Simulation summary

Within harmonic transition-state theory on RPBE//rev-vdW-DF2, the reaction AlCl2I* → AlClI* + Cl* on Al-terminated NiAl(100) is found to have a log10(k_f/s⁻¹) at 200 °C of 10.4, a log10(k_f/s⁻¹) at 300 °C of 10.8, a log10(k_f/s⁻¹) at 400 °C of 11.2, a log₁₀(k_−1/s⁻¹), reverse step, per site with θ = 1 for each reacting adsorbate, T = 300 °C of 9.6 and a reactive sticking coefficient at 300 °C (log10) of 0.0. the CH₃CHCHNCH₃* → CH₃CCHNCH₃* + H* step on the (101) face of Al/Cu-terminated θ-CuAl₂ was studied in harmonic transition-state theory on r2SCAN+rVV10//rev-vdW-DF2 (remark: the same calculation in rev-vdW-DF2 missed its lab check on barriers; the surface itself rearranges), where its log₁₀(k_−1/s⁻¹), reverse step, per site with θ = 1 for each reacting adsorbate, T = 300 °C equals 5.8. Within ωB97M-V//ωB97X-D3(BJ), gaseous Cr(CO)3(PH3) (name: tricarbonyl(phosphine)chromium) (remark: not checked against measurements; a ground state's spin is unsure) is found to have an AIE of 5.64 eV. Rh diffusion via vacancies in NbC [Fm3̄m, No. 225] (replacing niobium, with a niobium-site vacancy as its partner) was studied in optB86b-vdW on r2SCAN geometries (remark: not checked against measurements; activation energies built on it missed their lab check), where its migration energy for three-dimensional diffusion equals 4.45 eV and its maximum saddle-point energy of the dopant-moving jumps, with the lowest dopant–vacancy pair as zero equals 2.23 eV. an isolated niobium adatom on Ru(0001) at full hydrogen coverage of the fcc hollows was studied in RPBE (remark: the same calculation in r2SCAN+rVV10 missed its lab check on metal adatoms; the adatom is metastable, as it's lower once it enters or rearranges the surface), where its adatom binding energy relative to the free atom (negative = bound) equals -4.396 eV. the reaction Hf(CH3O)(MeCp)2(CH3)(g) + SiH3N(CH3)2(g) → HfSi(s) + 2 cyclo[C(CH2)CHCHCHCH](g) + CH3NCH2(g) + HCHO(g) + 3 H2(g) + CH4(g) was studied in rev-vdW-DF2 (remark: this method missed its lab check, putting depositions too far uphill), where its reaction energy (electronic) equals 6.39 eV, its reaction free energy at 200 °C with each gas at 1 bar equals 1.85 eV, its reaction free energy at 300 °C with each gas at 1 bar equals 1.05 eV and its reaction free energy at 400 °C with each gas at 1 bar equals 0.25 eV. Substitutional Ge on the Sb site at the Ga-core 30° Shockley partial in GaSb [F4̄3m, No. 216] (Burgers vector 1/6⟨112⟩, line along ⟨110⟩, glide plane (111), core structure: glide set, with its core atoms paired along the line, one defect per 17.3 Å of line) was studied in DFT (r2SCAN) (remark: this method missed its lab check in Si; only the best place tried, as it's hardly bound or is repelled; includes the potential of a charged line, which depends on the cell), where its dislocation binding energy of the defect with charge -1, positive if attractive equals -0.04 eV. Within B3LYP-D4/C-PCM, the intermediate in the aqueous cleavage of the Si-O bond of Si(CH3)2(OH)-OSiH3 (a cluster model of a low-k organosilicate) by OH⁻ with N(CH3)4⁺ (3 further explicit waters, etchant at 1 mol/L, its parts already together, associative path; at this point: adduct) is found to have a Si-O bond distance (bond to the leaving group) of 1.918 Å. A Si dopant on a Sr site in orthorhombic SrBi₂Ta₂O₉ [Cmc2₁, No. 36] (Δμ_i = 0 for all elements, relative to the elemental phases) was studied in rev-vdW-DF2 with HSE06 band edges (remark: not checked against measurements), where its E_form (E_F at midgap) equals 2.08 eV and its favored charge state for the Fermi level at the gap center equals 2 e. Within r2SCAN+rVV10, the band of the antisymmetric N-C stretch of CH3 bonded to N (one mode per cell) at the reacting site after the step SiMe3(NMe2) → SiMe3* + NMe2* on bare AlN(101̄0) (supercell cross-section 0.9 nm²) (remark: not checked against measurements; the product may have lower forms) is found to have a surface-normal component of the infrared intensity per cell of 0.3 km/mol. An O atom (bonded to 1 Ga and 3 Zn; 3.11 Å from the defect) at interstitial H (charge +1; as a hydroxyl; nearest metals Ga at 2.4 Å, In at 2.6 Å, Zn at 2.9 Å, In at 3.1 Å and In at 3.2 Å) in amorphous In-Ga-Zn-O (In:Ga:Zn = 5:1:6) was studied in DFT (r2SCAN) (remark: such values missed their lab check; a learned potential made the glass), where its ¹⁷O QCC (C_Q) equals 1.88 MHz and its asymmetry parameter η of the electric field gradient tensor equals 0.33. The Mg–Si complex (Mg_In–Si_In) in cubic In₂O₃ (charge +1, spin 1/2, on the In site with 6 O at a mean 2.18 Å and the In site with 6 O at a mean 2.19 Å, about C1 symmetry, nucleus: O with 4 In at 2.13 to 2.23 Å, 2.67 Å from the atom with the most spin) was studied in hybrid DFT (HSE06) (remark: a lower, rearranged state exists), where its p contribution to the site's PAW-sphere spin magnetisation equals 0.035 electrons. An O atom (bonded to 1 In and 3 Zn at 1.95 to 2.14 Å) in In-Zn-O in the amorphous phase (In:Zn at. ratio 1:1) (pristine, quenched model 6) was studied in LAK on r2SCAN geometries (remark: such values missed their lab check; a learned potential made the glass), where its ¹⁷O QCC (C_Q) equals 1.44 MHz. ZnEt2 adsorbed on bare Ge(111), with adatoms and rest atoms (2×2) (molecular adsorbate, areal density 0.60 nm⁻²) was studied in r2SCAN+rVV10 in VASP (remark: this method missed its lab check; at best metastable, as a reacted form is lower in r2SCAN+rVV10), where its adsorption energy, defined as E(adsorbate/surface) − E(surface) − E(free adsorbate) equals -0.71 eV. germanium interstitial in amorphous Ta₄₀W₃₅Si₂₅ (relaxation started from the biggest holes in the network, averaged over sites) was studied in DFT (r2SCAN) (remark: this method missed its lab check; a learned potential made the glass; the glass settled further at some sites; single hops understate the barrier to diffusion), where its minimum migration energy for one hop equals 1.46 eV. Within r2SCAN on HSE06 geometries, the F–Ga complex (F_O–Ga_Al) in θ-Al₂O₃ (charge 0, spin 1/2, on the Al site with 4 O at a mean 1.77 Å and the O site with 3 Al at a mean 1.83 Å, about Cs symmetry, nucleus: Ga with 3 O at 1.87 to 1.89 Å, part of the defect and with the most spin) (remark: this charge is never the stable one) is found to have a ⁶⁹Ga quadrupole coupling constant of 15.0 MHz and a Voronoi spin population of the atom of 0.453 electrons. Within rev-vdW-DF2, the band of the umbrella of CH3 bonded to Si (2 modes per cell) at the reacting site after the step SiMe3(NMe2) → SiMe3* + NMe2* on bare (0001) surface of β-Si₃N₄ (supercell cross-section 1.5 nm²) (remark: not checked against measurements; the product may have lower forms) is found to have a surface-normal component of the infrared intensity per cell of 11 km/mol. gaseous Cr(C2Me2)(CO)4⁺ (doublet, cation of: (2-butyne)tetracarbonylchromium) was studied in ωB97X-D3(BJ), where its shortest centre–ligand Cr–C bond distance equals 1.923 Å, its longest centre–ligand distance r_max(Cr–C) equals 2.004 Å, its C-Cr-C bond angle (min.) equals 87 °, its ∠(C–Cr–C)_max equals 172 °, its smallest C-Cr-C2Me2 angle equals 94 degrees and its largest C-Cr-C2Me2 angle equals 130 degrees. Within PBEsol on r2SCAN geometries, the C knock-on in SiC [P6₃mc, No. 186] (4H structure, 0 K, supercell of 192 atoms, struck atom 4-fold coordinated by Si on one of the symmetry-distinct sites, initial kinetic energy 97.2 eV, directed ≈3° from [0001̄] and 3° from the line to a bonded atom, aimed 0.1 Å wide of the Si atom 1.9 Å down the path, one simulation) (remark: not checked against measurements; run without spin, though a magnetic state lies lower) is found to have an excess energy of the relaxed damaged cell over the undamaged cell of 16.05 eV. The Cl–Zn complex (Cl_O–Zn_Ga) in monoclinic Ga₂O₃ (lowest-energy configuration for each charge state) was studied in hybrid DFT (HSE06) (remark: the supercell may bias an open shell's anisotropy; a charge isn't stable at this strain; not checked against measurements), where its defect level E(+2/+1) − E_v, (001) biaxial strain of -2% equals 0.535 eV. The Ga–Zr complex (Ga_Si–Zr_Si) in alpha-quartz SiO₂ [P3₂21, No. 154] (net magnetization 2 μB (q = +1), 1 μB (q = 0), metastable geometry for q = +1) was studied in DFT (r2SCAN) (remark: the same atoms are lower as another defect; one charge would lose its carrier to a band; depends on the cell's size; this method missed its lab check), where its ε(+/0) − E_v equals -0.21 eV and its E_c − ε(+/0) equals 6.82 eV. The reaction AsH2C(CH3)3(g) + CH3* → AsHC(CH3)3* + CH4(g) (exchange with a surface group; the molecule's H atom bonds to the surface group's C atom, and the rest of the molecule stays on the surface) at a surface In atom on otherwise clean InP(111)A (2×2) (H on an adjacent P, 1.80 nm² surface cell) was studied in HSE06-D3(BJ)//r2SCAN+rVV10 (remark: not checked against measurements), where its surface reaction barrier from the adsorbed reactant, E_act equals 0.95 eV, its E_TS − E(separated reactants) equals -0.08 eV and its reverse barrier height with respect to the products in their adsorbed state equals 1.53 eV. The reaction Cu* + Cl* + HBr(g) → CuBr* + HCl(g) at a top Cu atom (originally bonded to 3 Cl) on CuCl(110) (1.60 nm² cell) was studied in rev-vdW-DF2//r2SCAN+rVV10 (remark: not checked against measurements; the whole slab distorted, so it may not be the real surface), where its ligand uptake energy (negative = exothermic) equals -0.24 eV. An O atom (bonded to 2 Ga and 1 Zn; 2.60 Å from the defect) at interstitial H (charge -1; as a hydroxyl; nearest metals Ga at 2.4 Å, Ga at 2.5 Å, Ga at 2.6 Å, Ga at 2.8 Å and Zn at 3.0 Å) in Ga-Zn-O in the amorphous phase (Ga:Zn at. ratio 2:1) was studied in DFT (r2SCAN) (remark: not checked against measurements; a learned potential made the glass; metals trap two of the electrons; includes a lasting rearrangement of the glass; without the cell's charged background, about 0.2 eV higher per unit of positive charge; with the core hole its sign may differ), where its initial-state chemical shift of the O 1s binding energy from its mean in the defect-free film equals 0.01 eV and its initial-state ΔBE(O 1s) vs. the same atom without the defect equals -0.41 eV.